GGA-PBEsol run on LaYNb2O8 in C2, neutral O vacancy (site 2 of 4), 24-atom cell finished: mean outward shift of the defect site's first shell of neighbours = 0.028 Å, largest shift of a host atom = 0.183 Å
GGA-PBEsol run on CsCl-type AgLi, (110) facet, slab thickness = 13.2 Å finished: work function = 3.50 eV
GGA-PBEsol run on hcp lithium in P63/mmc finished: resistivity times mean free path, ρλ (along c) = 9.406 10⁻¹⁶ Ω m²
GGA-PBEsol run on MnW in Cmm2, (010) facet, slab thickness = 8.5 Å finished: mean distance to the nearest neighbour = 2.503 Å, distance between the film's outermost nuclei = 6.466 Å, shortest distance between two atoms = 2.399 Å